According to mBJ, NiSb2F12 (P-1) has a m$_e$* of 1.18 m_e.
According to DFT-PBEsol, ferroelectric orthorhombic zirconia (+1% biaxial strain in (001), no Poisson relaxation) (remark: doubtful) has a m$_e$* of 1.87 m_e.
At the rev-vdW-DF2 level, a sheet of Ge2SeTe (+6% biaxial strain in its plane) shows a m$_e$* of 0.34 m_e.
According to DFT-PBEsol, PbCdSe$_2$O$_6$ (Pm) has a m$_e$* of 1.13 m_e.
At the r2SCAN+D3(BJ) level, PAsO4 (Pnma) (-2% biaxial strain in the (100) plane) shows a m$_e$* of 1.18 m_e.
At the PW91 level, CsYOS (Pmm2) shows a m$_e$* of 0.45 m_e.
At the GLLB-SC level, ordered Mg$_{0.5}$Cd$_{0.5}$Cl$_2$ (P2/m) shows a m$_e$* of 0.50 m_e.
According to DFT-r2SCAN, Ba$_2$BiTaO$_6$ (R$\bar{3}$) has a m$_e$* of 0.49 m_e.